First-principles data

formula & space group & system & functional & remark & result \\
\hline
amorphous InGaZnO_x (In/Ga/Zn molar ratio 5/1/3) & - & Zn atom (bonded to 4 O; 3.73 Å from the defect) at interstitial H (charge -1; as H on metal; nearest metals In at 1.8 Å, In at 2.3 Å, In at 2.4 Å, Zn at 2.7 Å and In at 3.4 Å) & HSE06 on r2SCAN geometries & such values missed their lab check; a learned potential made the glass; usually not the lowest form at this charge; includes a lasting rearrangement of the glass & nuclear quadrupole coupling constant C_Q of ⁶⁷Zn 18.6 MHz \\
anatase TiO2 & I41/amd & Ge on Ti's site, in its lowest form at each charge & HSE06 & not checked against measurements & P_min (q = 0), lowest principal value of the elastic dipole tensor P_ij (P > 0 for expansion) -3.5 eV; median of the three elastic dipole tensor eigenvalues for the defect with charge 0 (positive when the crystal tends to expand) -3.5 eV; P_1 in the 0 charge state (elastic dipole principal values ordered P_1 ≥ P_2 ≥ P_3, positive for dilatation of the crystal) -2.4 eV \\
bare Ir(111) & - & C atom (in C8H13Pt; bonded to H, 2 C and Pt; one of 2 alike) of the adsorbed product of the step Pt(MeCp)Me3 → Pt(MeCp)Me2* + Me*, coverage 0.98 per nm² & r2SCAN on r2SCAN+rVV10 geometries & the product may have lower forms & ground-state Bader charge of C -0.17 e; final-state partial charge on C from Bader analysis, including the charge of the core hole -1.23 e; number of electrons gained by the adsorbate on core-hole formation from Bader analysis, which overestimates the charge transfer 0.90; range (max − min) of C 1s shifts over like atoms in the initial-state approximation 0.32 eV \\
amorphous InGaZnO_x (In/Ga/Zn molar ratio 2/1/1) & - & O atom (of those within 4 Å) whose 1s level changes most at an O vacancy holding two H (charge 0) & LAK on r2SCAN geometries & such values missed their lab check; a learned potential made the glass; some sites include a lasting rearrangement of the glass & mean magnitude of the ¹⁷O quadrupolar coupling constant C_Q over 6 sites 2.41 MHz; minimum magnitude of the ¹⁷O quadrupolar coupling constant C_Q over 6 sites 1.43 MHz; ¹⁷O C_Q magnitude (max of 6 sites) 3.36 MHz; 1σ spread in the magnitude of C_Q(¹⁷O) across 6 sites 0.63 MHz \\
one Ga atom on defect-free freestanding single-layer 1T-PtSe₂ & - & - & RPBE on r2SCAN+rVV10 geometries & not checked against measurements; a trap on the path costs more to leave & barrier to cross the sheet from its landing position 1.68 eV \\
bare TiN(100) & - & Co atom (bonded to 4 C, and to N and Ti of the surface) of intact adsorbed CoCp(CO)2, coverage 0.86 per nm² & RPBE ΔSCF on r2SCAN+rVV10 geometries & its lab check passed, but had no case like this; partly dissociated, with a bond stretched by over 18%; its calibration, in a metal, may not carry over; less sure for a transition metal in a compound & Co 2p3/2 BE (vs. E_F, one-point calibration to experiment) 779.35 eV \\
clean 2×1 Si(001) with all top-layer sites occupied by germanium & - & reaction PH3(g) → PH2* + H* (dissociative adsorption) at the two atoms of one dimer (bare Ge and bare Ge), 2.36 nm² cell & r2SCAN+rVV10 & - & transition-state interatomic distance of the P–Ge bond made in the reaction 2.35 Å; transition-state interatomic distance of the H–Ge bond made in the reaction 1.94 Å; R(P-H) in the transition-state geometry, bond broken 1.64 Å; lower bound on the imaginary mode frequency at the first-order saddle point 900 cm-1 \\
α-PbO₂ form of TiO₂ co-doped on the Ti sublattice with 4 Sc and 4 Sb per 8 formula units & - & lowest arrangement found, stress-free & HSE06 on r2SCAN+rVV10 geometries & the same calculation in r2SCAN+rVV10 missed its lab check; these methods wrongly put other TiO2 phases below rutile; the α-PbO2-type cell's phonons weren't tested & total-energy difference (this phase minus rutile) -7.8 meV per formula unit \\
underdense amorphous InGaZnO₄ of density 5.24 g/cm³ & - & O atom (of a hydroxyl; neighbours Zn at 2.12 Å (which has 4 O), In at 2.25 Å (5 O), In at 2.40 Å (6 O); H at 0.970 Å; 0.97 Å from the defect) at interstitial H (charge +1; as a hydroxyl; nearest metals In at 2.8 Å, Zn at 2.9 Å, In at 3.0 Å, Zn at 3.0 Å and In at 3.1 Å) & LAK with a full core hole on r2SCAN geometries & such values missed their lab check; a learned potential made the glass; includes a lasting rearrangement of the glass & change in oxygen K-edge X-ray absorption onset energy from that of the same atom without the defect 1.98 eV; ΔE_centroid (O K-edge XAS, relative to the same atom without the defect) 0.60 eV \\
rutile TiO2 with 2 Al for Ti and 1 O vacancy in 16 formula units & - & lowest arrangement found, (110) film strained 50% of the way to the lattice of RuO2, space group Cm, the ideal rutile cell's axes a ≤ b, single domain at 0 K and fixed strain & PBEsol & the same calculation in r2SCAN+rVV10 missed its lab check; the rutile cell can't hold a distortion that may lower it; for one orientation of the dopants; the cell is polar, so this may be a frozen ferroelectric's response; undoped rutile TiO2 comes out much too soft & ⟨ε_s⟩ 81.4; total (electronic + ionic) out-of-plane dielectric constant 87.2; total (electronic + ionic) dielectric constant along a 76.9; zero-frequency dielectric constant for E ∥ b 76.9; static dielectric constant along c 90.3 \\
bare Ta(110) & - & O atom (in C8H10O2Ru; bonded to C, and to 3 Ta of the surface; one of 2 alike) of the adsorbed product of the step Ru(dmbd)(CO)3 → Ru(dmbd)(CO)2* + CO* (dmbd = 2,3-dimethylbutadiene), coverage 0.81 per nm² & RPBE ΔSCF on r2SCAN+rVV10 geometries & not checked against measurements; the product may have lower forms & ΔBE(O 1s) vs. O bonded to C in Ru(dmbd)(CO)₃(g) (adsorbate-free surface work function added) -2.17 eV \\
PSG with a 1:8 P:Si atomic ratio (modeled as Si₃₂P₄O₇₄) & - & reaction Si-O + H2 → Si-H + H-O of one molecule with one Si-O bond, at one 1.63 Å bond picked as typical, with the attacked Si bonded to 4 O, and the leaving O to 2 Si at an angle of 130° to the bond & PBE0-D3(BJ) on r2SCAN+rVV10 geometries & the glass is a bond-switching model & calculated electronic gap of the cell at k = 0 before the gas molecule enters 7.93 eV; calculated HOMO–LUMO gap of the reactant-complex cell at Γ 7.99 eV; calculated Γ-point band gap of the cell at the transition state 7.92 eV; calculated E_g(Γ) of the product cell 7.76 eV \\
sinoite (Si₂N₂O) & - & silicon–oxygen divacancy, charge -1, spin 1/2, about C1 symmetry, nucleus: Si with 1 O at 1.63 Å and 3 N at 1.69 to 1.76 Å, 1.69 Å from the atom with the most spin & r2SCAN on HSE06 geometries & - & Voronoi spin population of the atom 0.004 electrons \\
beta-Ga2O3 & C2/m & S on O's site next to a vacancy of O, in the lowest form on its migration path & r2SCAN & not checked against measurements & lowest principal value of the elastic dipole tensor for q = +2, E_F = E_VBM (positive = expansive) 11.0 eV; middle eigenvalue of the elastic dipole tensor, charge state +2, E_F at the valence band maximum (positive for lattice expansion) 18.6 eV; most positive principal value of the elastic dipole tensor for charge state +2, Fermi level pinned at the VBM (positive for an expansive defect) 25.5 eV \\
Pca2₁ Hf₀.₅Zr₀.₅O₂ with 6.25% Ga on cation sites, compensated by vacancies on 1.56% of O sites & - & (001) film at 0% biaxial strain, one quasi-random Hf15Zr15Ga2O63 cell, single domain, axis 1 the long one and 3 along the polarization as counted from fluorite & r2SCAN+rVV10 & - & clamped-ion e33 0.58 C/m2; internal-strain term of e33 -1.81 C/m2; C33 (clamped-ion) 443 GPa \\
aqueous [Ba(C₂H₆O₇P₂)(H₂O)₆] complex & - & capped square antiprismatic, singlet, ligand bound by 1 alcohol OH and 2 phosphoryl O, protonated at coordinated alcohol O and phosphoryl O ×2; ligand, in any protonation state: 1-hydroxyethane-1,1-diphosphonate & ωB97M-V/SMD//B3LYP-D4 with 12 explicit outer waters & - & total outer-water charge (IAO) 0.05 e \\
Si–H bond scission by HF₂⁻(aq) in the SiGe model cluster Si(GeH₃)₃–H & - & 3 further explicit waters, etchant at 1 mol/L, associative path & r2SCAN-D4/SMD//B3LYP-D4 & this method missed its lab check & ΔG(separated reactants → reactant complex) at 25 °C 28.2 kJ/mol; ΔG‡(TS1) relative to separated reactants (Si–F formation + 2 H transfers, 25 °C) 65.2 kJ/mol; free energy of the adduct intermediate relative to the isolated reactants at 25 °C 57.0 kJ/mol; Gibbs free energy of TS2 (Si–H bond cleavage with H transfer) relative to the separated reactants at 25 °C 80.1 kJ/mol; G(product complex) − G(separated reactants) at 25 °C -29.1 kJ/mol \\
clean Si(001)-(2×1) under +1.5% biaxial strain & - & reaction PH3(g) → PH2* + H* (dissociative adsorption) at the two atoms of one dimer (bare Si and bare Si), 2.44 nm² cell & HSE06-D3(BJ)//r2SCAN+rVV10 & r2SCAN+rVV10 missed its lab check on barriers & barrier height referenced to the adsorbed state 0.75 eV; E_TS relative to separated reactants -0.66 eV; barrier for the reverse reaction 1.79 eV \\
substitutional I at the Ir site 2.3 Å below the Al/Ir-terminated IrAl(110) surface & - & - & rev-vdW-DF2 & this method missed its lab check on pure metals & E_sub (I from HI(g) − ½H₂(g), Ir to Ir(s)) 5.19 eV; segregation energy relative to the equivalent site 4.4 Å below the surface (negative if this site is favored) -1.51 eV \\
amorphous InGaZnO_x (In/Ga/Zn molar ratio 2/2/1) & - & O atom (bonded to 1 In, 2 Ga and 1 Zn; 3.42 Å from the defect) at interstitial H (charge +1; as a hydroxyl; nearest metals Ga at 2.2 Å, Ga at 2.5 Å, Ga at 2.7 Å, In at 2.8 Å and Ga at 3.3 Å) & HSE06 on r2SCAN geometries & such values missed their lab check; a learned potential made the glass & C_Q(¹⁷O) 4.98 MHz \\
OH on the γ-TiAl(110) surface terminated by Al & - & - & rev-vdW-DF2 & - & smallest bond length between O of the adsorbate and Al of the surface 1.91 Å; adsorbate O–H bond length 0.98 Å \\
Y₅Si₃ & P6₃/mcm, No. 193 & r2SCAN structure & HSE06 + Boltzmann transport with a constant mean free path & not checked against measurements & transverse Lorentz-force magnetoresistance Δρ/ρ (mean over three axes, B × MFP = 100 T nm) 2.1 %; transverse Lorentz-force magnetoresistance Δρ/ρ (mean over three axes, B × MFP = 1000 T nm) 37 %; orbital magnetoresistance with field parallel to current (average of three axes, B times mean free path = 100 T nm) 0.87 %; orbital magnetoresistance with field parallel to current (average of three axes, B times mean free path = 1000 T nm) 11 % \\
ZrSiO₄ & I4₁/amd, No. 141 & O monovacancy, charge -1, spin 1/2, about Cs symmetry, nucleus: O with 1 Si at 1.61 Å and 2 Zr at 2.21 to 2.26 Å, 2.26 Å from the atom with the most spin & r2SCAN on HSE06 geometries & in a test radical the isotropic part was over 25% off the all-electron value & isotropic ¹⁷O HFCC 0.92 MHz; ¹⁷O dipolar hyperfine coupling T (A∥ = a_iso + 2T) -0.81 MHz \\
W in place of one Co atom in the top plane of the Co/Si-terminated CoSi2(110) surface & - & - & RPBE on rescaled rev-vdW-DF2 geometries & the same calculation in rev-vdW-DF2 missed its lab check on pure metals; reference state: metastable, as the impurity lies lower away from the site & segregation energy relative to the equivalent site 3.8 Å below the surface (negative if this site is favored) -0.60 eV \\